Computed values

Within DFT-LDA, a sheet of ordered In0.5Ga0.5Se0.5Te0.5 in Cm (3 layers) (remark: doubtful) is found to have an ionization potential of 5.35 eV.

The (11-20) surface plane of ordered In0.5Ga0.5P0.5As0.5 in R3m (6.1 Å film) was studied in WC, where its ionization potential equals 5.02 eV.